Compound	Symmetry	Theory	Remark	ΔEf [eV per atom]
SiSn	Cm, #8	DFT-r2SCAN	doubtful: it includes the strain energy of another functional's geometry	0.15